Computed values

According to r2SCAN, BaCsGe4Sr2 (space group Cmm2) has a ΔH_f of -0.5 eV atom⁻¹.

At the r2SCAN level, LiMgNaSbSe4Tl (space group R3m) shows a mass density of 5.05 g/cc, an energy relative to competing phases of 26 meV per atom and an E_coh of 3.08 eV atom⁻¹.